G0W0@HSE06 run on FeVO3 in R-3, start: HSE06 finished: Eg (G0W0/HSE06) = 1.64 eV, G0W0/HSE06 lowest spin-allowed direct bandgap = 1.81 eV, CBM exchange splitting (G0W0, HSE06 starting point) = 1.90 eV, valence band edge spin splitting (HSE06+G0W0) = 2.02 eV